Calculated properties

Formula; Symmetry; Theory; Result
Y₈Bi₃AsTe₄; R3̄m, #166; r2SCAN+rVV10; "Y 4d PDOS at E_F (states/eV/Y atom) 0.71; Bi 6s PDOS at E_F (states/eV/Bi atom) 0.004; Bi 6p PDOS at E_F (states/eV/Bi atom) 0.10; As 4s PDOS at E_F (states/eV/As atom) 0.007; As 4p PDOS at E_F (states/eV/As atom) 0.055; Te 5s PDOS at E_F (states/eV/Te atom) 0.006"
Zr₄Co₃Si; Pm, #6; r2SCAN; "Zr 4d PDOS at E_F (states/eV/Zr atom) 0.56; Co 3d PDOS at E_F (states/eV/Co atom) 0.47; Si 3p PDOS at E_F (states/eV/Si atom) 0.27"
BaMg₁₀Al₂; Fmmm, #69; r2SCAN; "Ba 5d PDOS at E_F (states/eV/Ba atom) 0.94; Al 3p PDOS at E_F (states/eV/Al atom) 0.45"
Sc₃Cu₈In; P3m1, #156; r2SCAN; "Sc 3d PDOS at E_F (states/eV/Sc atom) 0.97; Cu 3d PDOS at E_F (states/eV/Cu atom) 0.12; In 5s PDOS at E_F (states/eV/In atom) 0.039; In 5p PDOS at E_F (states/eV/In atom) 0.36"
SrPtSb₂; Cmcm, #63; r2SCAN+rVV10; "Sr 4d PDOS at E_F (states/eV/Sr atom) 0.16; Pt 5d PDOS at E_F (states/eV/Pt atom) 0.23; Sb 5s PDOS at E_F (states/eV/Sb atom) 0.043; Sb 5p PDOS at E_F (states/eV/Sb atom) 0.31"
BaCu2F7; C2/c; r2SCAN; "Ba 5d PDOS at E_F (states/eV/Ba atom) 0.004; Cu 3d PDOS at E_F (states/eV/Cu atom) 0.43; F 2p PDOS at E_F (states/eV/F atom) 0.056"
ZrGa₂Al; I4̄m2, #119; r2SCAN; "Zr 4d PDOS at E_F (states/eV/Zr atom) 0.61; Ga 4s PDOS at E_F (states/eV/Ga atom) 0.017; Ga 4p PDOS at E_F (states/eV/Ga atom) 0.13; Al 3p PDOS at E_F (states/eV/Al atom) 0.13"
Cu₂AuAsS₄; I4̄2m, #121; r2SCAN; "Cu 3d PDOS at E_F (states/eV/Cu atom) 0.008; Au 5d PDOS at E_F (states/eV/Au atom) 0.005; As 4s PDOS at E_F (states/eV/As atom) 0.001; As 4p PDOS at E_F (states/eV/As atom) 0.00; S 3p PDOS at E_F (states/eV/S atom) 0.007"
ScCrRh14; P4/mmm; r2SCAN; "Sc 3d PDOS at E_F (states/eV/Sc atom) 0.29; Cr 3d PDOS at E_F (states/eV/Cr atom) 0.80; Rh 4d PDOS at E_F (states/eV/Rh atom) 1.05"
Pt8Ga2Sb; C2/m; r2SCAN; "Pt 5d PDOS at E_F (states/eV/Pt atom) 0.42; Ga 4s PDOS at E_F (states/eV/Ga atom) 0.064; Ga 4p PDOS at E_F (states/eV/Ga atom) 0.24; Sb 5s PDOS at E_F (states/eV/Sb atom) 0.10; Sb 5p PDOS at E_F (states/eV/Sb atom) 0.29"
AgCu₂TeS; P2₁/m, #11; r2SCAN; "Ag 4d PDOS at E_F (states/eV/Ag atom) 0.13; Cu 3d PDOS at E_F (states/eV/Cu atom) 0.34; Te 5s PDOS at E_F (states/eV/Te atom) 0.011; Te 5p PDOS at E_F (states/eV/Te atom) 0.94; S 3p PDOS at E_F (states/eV/S atom) 0.57"
YTaFe₄; F4̄3m, #216; r2SCAN; "Y 4d PDOS at E_F (states/eV/Y atom) 0.38; Ta 5d PDOS at E_F (states/eV/Ta atom) 0.72; Fe 3d PDOS at E_F (states/eV/Fe atom) 0.43"
Sr₂Pd₄SnSb₃; P4̄m2, #115; r2SCAN; "Sr 4d PDOS at E_F (states/eV/Sr atom) 0.38; Pd 4d PDOS at E_F (states/eV/Pd atom) 0.32; Sn 5s PDOS at E_F (states/eV/Sn atom) 0.14; Sn 5p PDOS at E_F (states/eV/Sn atom) 0.39; Sb 5s PDOS at E_F (states/eV/Sb atom) 0.053; Sb 5p PDOS at E_F (states/eV/Sb atom) 0.56"
Sr₆Au₂N; P2₁/c, #14; r2SCAN; "Sr 4d PDOS at E_F (states/eV/Sr atom) 0.53; Au 5d PDOS at E_F (states/eV/Au atom) 0.030; N 2p PDOS at E_F (states/eV/N atom) 0.16"
Mg₃PdPt₂Ga₃; P6̄2m, #189; r2SCAN; "Pd 4d PDOS at E_F (states/eV/Pd atom) 0.13; Pt 5d PDOS at E_F (states/eV/Pt atom) 0.21; Ga 4s PDOS at E_F (states/eV/Ga atom) 0.080; Ga 4p PDOS at E_F (states/eV/Ga atom) 0.46"
Mg2AgAu; Fm-3m; r2SCAN; "Ag 4d PDOS at E_F (states/eV/Ag atom) 0.024; Au 5d PDOS at E_F (states/eV/Au atom) 0.040"